r²SCAN+rVV10 run on layered hexagonal (flat-constrained) Al0.75Sc0.25N anion-doped with O on 6.25% of anion sites and charge-compensated by vacancies on 2.08% of cation sites, epitaxial constraint: wurtzite-phase (0001), biaxial strain 0%, single quasirandom configuration, Al35Sc12N45O3 (remark: not checked against measurements) finished: energy difference from the wurtzite film, E − E_film(wurtzite) = 282.9 meV per formula unit
r2SCAN run on GaN with dual cation substitution by Mg (8.33%) and Zr (8.33%) in the layered-hexagonal (h-BN-type) phase, layers held planar, epitaxial constraint: wurtzite-phase (0001), biaxial strain -2%, single quasirandom configuration, Ga40Mg4Zr4N48 (remark: not checked against measurements) finished: energy difference from the wurtzite film, E − E_film(wurtzite) = 530.5 meV per formula unit
r²SCAN+rVV10 run on GaN with dual cation substitution by Mg (16.7%) and Zr (16.7%) in the layered-hexagonal (h-BN-type) phase, layers held planar, epitaxial constraint: wurtzite-phase (0001), biaxial strain -2%, single quasirandom configuration, Ga32Mg8Zr8N48 (remark: not checked against measurements) finished: energy difference from the wurtzite film, E − E_film(wurtzite) = 447.4 meV per formula unit
LDA run on layered hexagonal (held flat) AlN with Mg on 8.33% of the cation sites and Si on 8.33% of the cation sites, clamped to the wurtzite phase's (0001) plane at +1% biaxial strain, one quasi-random Al40Mg4Si4N48 cell (remark: not checked against measurements) finished: energy difference from the wurtzite film, E − E_film(wurtzite) = 312.3 meV per formula unit
r2SCAN run on AlN with dual cation substitution by Ca (8.33%) and Zr (8.33%) in the layered-hexagonal (h-BN-type) phase, layers held planar, epitaxial constraint: wurtzite-phase (0001), biaxial strain 0%, single quasirandom configuration, Al40Ca4Zr4N48 (remark: not checked against measurements) finished: energy difference from the wurtzite film, E − E_film(wurtzite) = 367.7 meV per formula unit
HSE06 on r²SCAN+rVV10 geometries run on layered hexagonal (held flat) AlN with Zn on 16.7% of the cation sites and Zr on 16.7% of the cation sites, clamped to the wurtzite phase's (0001) plane at -3% biaxial strain, one quasi-random Al32Zn8Zr8N48 cell (remark: not checked against measurements) finished: energy difference from the wurtzite film, E − E_film(wurtzite) = 505.0 meV per formula unit
PBEsol run on layered hexagonal ZnO doped with 25 cat% Cd, held flat, epitaxial constraint: wurtzite-phase (0001), biaxial strain +3%, single quasirandom configuration, Zn36Cd12O48 (remark: not checked against measurements) finished: energy difference from the wurtzite film, E − E_film(wurtzite) = 107.2 meV per formula unit
HSE06 on r²SCAN+rVV10 geometries run on AlN with dual cation substitution by Mg (8.33%) and Ti (8.33%) in the layered-hexagonal (h-BN-type) phase, layers held planar, epitaxial constraint: wurtzite-phase (0001), biaxial strain +3%, single quasirandom configuration, Al40Mg4Ti4N48 (remark: not checked against measurements) finished: energy difference from the wurtzite film, E − E_film(wurtzite) = 122.2 meV per formula unit